Simulation summary

According to PBE, the hafnium molybdenum tungsten nitride Hf3MoW2N6 in P-62m (remark: doubtful: it includes the strain energy of another functional's geometry) has an enthalpy of formation of -0.81 eV atom⁻¹.